Computed values

La3Si6N11 (P4bm); G0W0@r2SCAN; quasi-particle gap from single-shot GW 4.99 eV
CuAu4 (R-3m); r2SCAN; shear modulus 22 GPa; modulus of elasticity 62 GPa
CaIn2S4 (Pnma); HSE06 with spin-orbit coupling; calculated VBM–CBM gap 2.6 eV; vs measured: CaIn2S4 (Fd-3m): band gap = 1.98 eV
Ge4SiSe6 (Cc), Ga_Ge defect; r2SCAN+rVV10, against HSE06's band edges; ionisation energy of the defect's deepest level with respect to the closer band edge 0.62 eV; position of the defect's donor level below E_CBM 1.07 eV; energy of the defect's acceptor level (E_VBM = 0) 0.62 eV; classical energy barrier to non-radiative capture at the defect 0.11 eV; acceptor-related emission peak energy 0.55 eV